Computed values

Formula	Space group	System	Method	Remark	Result	experiment
4H-silicon carbide	-	lanthanum replacing carbon (La_{C}), on the 2b site with 4 Si neighbours at a mean 1.88 Å	DD-RSH-CAM	less sure for a partly filled d or f shell; this method missed its lab check	(+3/+2) level relative to the valence band maximum 1.10 eV; (+3/+2) level's depth below the conduction band minimum 2.24 eV; (0/-1) level relative to the valence band maximum 2.36 eV; (0/-1) level's depth below the conduction band minimum 0.97 eV	-
beta-silicon nitride	-	rhodium replacing silicon (Rh_{Si}), net spin 1 μB at charge 0 and 2 μB at charge -1	HSE06 hybrid DFT	-	(0/-1) level relative to the valence band maximum 2.13 eV; (0/-1) level's depth below the conduction band minimum 3.63 eV	-
substitutional defect Ti_Zr in an unsupported 1T-ZrS2 sheet one monolayer thick	-	-	r2SCAN+rVV10	such values missed their lab check	(+2/0) level relative to the valence band maximum -0.29 eV; (+2/0) level's depth below the conduction band minimum 1.82 eV; charge-state transition energy E(+2/0) on the absolute vacuum scale -7.09 eV; (0/-1) level relative to the valence band maximum 1.54 eV; (0/-1) level's depth below the conduction band minimum -0.01 eV; charge-state transition energy E(0/-1) on the absolute vacuum scale -5.25 eV	-
N_O in amorphous In-Ga-Zn-O (In:Ga:Zn = 3:2:1)	-	at an O site originally bonded to Ga at 1.89 Å, Zn at 1.94 Å, In at 2.18 Å, In at 2.49 Å	HSE06 hybrid DFT	a learned potential made the glass; not checked against measurements, and a related check on crystals missed; one site in one model	(+1/-1) level relative to the valence band maximum 1.55 eV	-
ZnTe	F-43m	Ag on Zn's site	HSE06 hybrid DFT	spin-orbit coupling matters here, and is left out; may be too deep; less sure for a partly filled d or f shell	(0/-1) level relative to the valence band maximum 0.27 eV; (0/-1) level's depth below the conduction band minimum 2.05 eV	ZnTe (F-43m): defect level above the valence band = 121 meV (for Ag, acceptor), defect level above the valence band = 0.11 eV (for Ag, deep acceptor)
ferroelectric lithium niobate	-	tungsten interstitial (W_{i})	HSE06 hybrid DFT	a lower state may be missing; spin-orbit coupling matters here, and is left out; less sure for a partly filled d or f shell; a charge may not be stable; the host's gap is unsure; this method missed its lab check	(+1/0) level relative to the valence band maximum 4.24 eV; (+1/0) level's depth below the conduction band minimum 0.99 eV	-
interstitial O inside the layer in free-standing monolayer 2H-MoS2	-	-	rev-vdW-DF2	the same atoms are lower as another defect; such values missed their lab check	(+1/0) level relative to the valence band maximum -0.26 eV; (+1/0) level's depth below the conduction band minimum 1.99 eV; charge-state transition energy E(+1/0) on the absolute vacuum scale -6.42 eV; (0/-1) level relative to the valence band maximum 2.06 eV; (0/-1) level's depth below the conduction band minimum -0.33 eV; charge-state transition energy E(0/-1) on the absolute vacuum scale -4.10 eV	-
Y adsorbed on free-standing single-layer 2H-MoTe2	-	-	rev-vdW-DF2	such values missed their lab check	(+2/+1) level relative to the valence band maximum -0.14 eV; (+2/+1) level's depth below the conduction band minimum 1.24 eV; charge-state transition energy E(+2/+1) on the absolute vacuum scale -5.22 eV; (+1/0) level relative to the valence band maximum 0.60 eV; (+1/0) level's depth below the conduction band minimum 0.51 eV; charge-state transition energy E(+1/0) on the absolute vacuum scale -4.48 eV	-